Calculated properties

When the surface reaction CH₃CH(CH₃)OH(ad) → CH₃CH(CH₂)OH(ad) + H(ad) on ethylbenzene-modified Mo(110) (1.7 molecules nm⁻²) (1.75 nm² cell, PhEt: ethylbenzene) is calculated with optB88-vdW//rev-vdW-DF2 (remark: the same calculation in rev-vdW-DF2 missed its lab check on clean surfaces' barriers; the search may have missed a lower arrangement of the layer; any barrier to entering the layer is left out), the energy of the activated complex relative to the reactant in the gas phase is -0.09 eV.
We ran RPBE//rev-vdW-DF2 on SiHCl₃(a) → SiCl₃(a) + H(a) on Si-terminated t-MoSi₂(112) predosed to a coverage of 6.5 Br atoms/nm² (slab cell with a surface area of 1.24 nm²) (remark: the layer has a lower arrangement that the search missed; the surface itself rearranges; counts from the reactant's rearranged layer; the top may be too high, as its layer is in a higher form than the reactant's) and found that its energy of the activated complex relative to the reactant in the gas phase is 2.85 eV.
We ran RPBE//rev-vdW-DF2 on *SiI₃CH₃ decomposition to *CH₃ + *SiI₃ over the Si-terminated (021) facet of ZrSi₂ (lattice constants c < a < b) (remark: the path may rise further; only an estimate, as no saddle converged; further bonds break past the saddle) and found that its energy of the activated complex relative to the reactant in the gas phase is 0.72 eV.
When the reaction CH3CH(CH3)OH* → CH3CH(CH2)OH* + H* on Ru(0001) precovered with 1.3 PhEt per nm² (1.59 nm² cell, PhEt: ethylbenzene) is calculated with r2SCAN+rVV10//rev-vdW-DF2 (remark: the same calculation in rev-vdW-DF2 missed its lab check on clean surfaces' barriers; any barrier to entering the layer is left out), the energy of the activated complex relative to the reactant in the gas phase is -0.24 eV.
We ran rev-vdW-DF2 on the reaction HCOOH* → HCOO* + H* on Rh(111) precovered with 1.9 (EtCp) per nm² (1.57 nm² cell) (remark: this method missed its lab check on clean surfaces' barriers; any barrier to entering the layer is left out) and found that its energy of the activated complex relative to the reactant in the gas phase is -0.50 eV.
When the decomposition of TaI₅* to TaI₄* + I* over silicon-terminated TaSi₂(10-12) with preadsorbed chlorine (7.9 atoms/nm²) (slab cell with a surface area of 1.53 nm²) is calculated with rev-vdW-DF2 (remark: this method missed its lab check on clean surfaces' barriers; the surface itself rearranges; counts from the reactant's rearranged layer; the top may be too high, as its layer is in a higher form than the reactant's; may include a further rebuilding of the surface; any barrier to entering the layer is left out; only an estimate, as no saddle converged), the energy of the activated complex relative to the reactant in the gas phase is 0.26 eV.
We ran RPBE//rev-vdW-DF2 on the reaction Ir(CH2CHCH2)3* → Ir(CH2CHCH2)2* + CH2CHCH2* on Ir(111) precovered with 7.4 O per nm² (1.61 nm² cell) (remark: any barrier to entering the layer is left out) and found that its energy of the activated complex relative to the reactant in the gas phase is 0.90 eV.
When the fragmentation of adsorbed SiI₃OH into SiI₃ and OH adspecies on Si-terminated Mo₅Si₃(110) is calculated with optB88-vdW//rev-vdW-DF2 (remark: the same calculation in rev-vdW-DF2 missed its lab check; the path may rise further; only an estimate, as no saddle converged), the energy of the activated complex relative to the reactant in the gas phase is -0.89 eV.